First-principles data

- GeIn3MgP5 in C2221: HSE06 hybrid DFT net magnetization 0.0 μB/atom
- F4Nb3O5 in C2/m: r²SCAN+rVV10 B0 128 GPa
- Li2Se4SrTi in I-42m: Meep, on r²SCAN with the gap of HSE06 efficiency of one zone of a flat lens at a wavelength of 532 nm 70 %
- BaHfInP3 in Cmcm: r2SCAN meta-GGA B0 55 GPa
- TlO in R-3m: r2SCAN meta-GGA E_f -0.7 eV/atom
- carbon dioxide in Pa-3: r²SCAN+rVV10 shear modulus G 6 GPa, Young modulus 16 GPa [experiment: Young's modulus = 13.12 GPa (solid, 80 K)]
- NaFePO4 in Pnma: r²SCAN+U E_f -2.3 eV/atom
- Al3Ti2Zn3 in Pmmm, spin-orbit: if heavy: r2SCAN meta-GGA ρph(300 K) along the best-conducting direction (r2SCAN, SOC-corrected where applicable) 8.63 uOhm cm, resistivity along the most resistive direction divided by that along the least resistive (r²SCAN, any spin-orbit correction included) 1.20, phonon-limited resistivity at 77 K from the Ziman formula (r2SCAN, including any spin-orbit correction) 0.87 uOhm cm, temperature coefficient of the phonon-limited resistivity at room temperature (r2SCAN, with any spin-orbit correction) 0.400 % per K, electron transport relaxation time τtr at room temperature (Drude model, r2SCAN, incl. any SOC correction) 22.8 fs, unscreened plasma frequency (r2SCAN, spin-orbit corrected where applicable) 4.77 eV
- F3HgO7Ta3 in Amm2, (010) surface plane: r2SCAN meta-GGA specific surface energy 1.1 J/m²
- GeO8Ti3 in P2: HSE06 hybrid DFT E_f -2.8 eV/atom
- zinc tin nitride in Pmc21: r²SCAN+rVV10 density 6.59 g/cm3, decomposition energy ΔEd (compound minus competing phases) -103 meV atom⁻¹, cohesive energy 3.81 eV/atom
- Ge2SbTe2 in R3m: r²SCAN+rVV10 average volume per atom 28 Å³ per atom
- F6MgPd in R-3: DFT-LDA E_f -2.3 eV/atom
- Al7Ti in P4/nmm, spin-orbit: if heavy: isotropic Eliashberg theory in r²SCAN isotropic Migdal–Eliashberg critical temperature 0.1 K
- H3Li2Rh2 in Cmmm: a learned potential, on a structure that the potential relaxed and DFT didn't MLIP-relaxed volume (no DFT relaxation) 8.01 Å³ per atom, formation energy from a machine-learning potential on its own relaxed structure without DFT relaxation -0.235 eV/atom, ΔE_MLIP vs. competing phases (MLIP-relaxed, not DFT-relaxed) 116 meV atom⁻¹
- CuGaHg2Te4 in I-42m, temperature: 300: Boltzmann equation in PET-MAD, on a structure that the potential relaxed and DFT didn't κC/(κP + κC) at room temperature (phonon BTE, ML potential) 5.51 %, four-phonon scattering fraction for heat-carrying phonons at room temperature (BTE, MLIP) 32.1 %, thermal-conductivity-weighted median phonon mean free path at room temperature from the BTE with a machine-learning interatomic potential 32.1 nm, 300 K lattice thermal conductivity (LTC) along a from the Peierls–Boltzmann equation using a machine-learned potential 1.59 W/(m·K), b-axis lattice thermal conductivity at room temperature (machine-learned interatomic potential, phonon BTE) 1.59 W/(m·K), lattice thermal conductivity along the c axis at room temperature (BTE, MLIP) 1.02 W/(m·K)
- InNSZn in R3m: r²SCAN+rVV10 density 5.46 g/cm3, decomposition energy ΔEd (compound minus competing phases) 43 meV atom⁻¹, cohesive energy 3.57 eV/atom
- Al4Ir in C2/m: r2SCAN meta-GGA average volume per atom 16 Å³ per atom
- BaF4La2Se2 in I4/mmm: r2SCAN meta-GGA density 5.91 g/cm3, decomposition energy ΔEd (compound minus competing phases) 64 meV atom⁻¹, cohesive energy 5.64 eV/atom
- tetragonal AgI in P4/nmm: r²SCAN+D4 calculated E_gap 1.8 eV [experiment: AgI (wurtzite, P63mc): band gap = 2.8 eV (300 K)]
- pyrochlore Gd2Mn2O7: r²SCANh electronic band gap (r2SCANh hybrid meta-GGA) 2.38 eV, minimum direct gap minus fundamental gap from r2SCANh 0.05 eV
- Al2IrRe2 in I4/mmm: r2SCAN meta-GGA B0 269 GPa
- NaDy2NbO6 in P21/c: r²SCAN+rVV10 shear modulus G 65 GPa, Young modulus 166 GPa
- As2Cd2Mg in P-3m1, (10-11) surface plane: r²SCAN+rVV10 specific surface energy 0.6 J/m²
- Cs3KSe4 in Immm: HSE06 hybrid DFT calculated E_gap 1.7 eV
- Al5P4Si in R3m: r2SCAN meta-GGA average volume per atom 21 Å³ per atom
- BaLa4O13Si3 in P-3: r2SCAN meta-GGA E_f -3.5 eV/atom
- Cu2Mg2CdTe4 in P-3m1, (10-14) surface: r²SCAN+rVV10 specific surface energy 0.4 J/m²
- Pb3Sn in P4/mmm: r²SCAN+rVV10 average volume per atom 30 Å³ per atom
- Cd2MgSb4Zn in Pc, temperature: 300: r2SCAN meta-GGA maximum directional lattice thermal conductivity at room temperature from the Boltzmann transport equation with r2SCAN 1.27 W/(m·K), r2SCAN-BTE orientationally averaged lattice thermal conductivity at room temperature in the isotopically pure limit 1.10 W/(m·K), four-phonon (4ph) share of scattering among the phonons responsible for heat transport at room temperature from the Peierls–Boltzmann equation in r2SCAN 12.0 %, phonon mean free path at 50% cumulative lattice thermal conductivity at room temperature (BTE, r2SCAN) 74.0 nm, r2SCAN phonon thermal conductivity in the a direction at room temperature from Boltzmann transport theory 1.02 W/(m·K), BTE-calculated b-direction phonon thermal conductivity κph at room temperature in r2SCAN 1.02 W/(m·K)
- BiRh3Sn2 in P6/mmm, (10-10) surface plane: r2SCAN meta-GGA WF 4.2 eV
- CaTi2O4 in Cmcm, (131) surface: r2SCAN meta-GGA specific surface energy 1.2 J/m²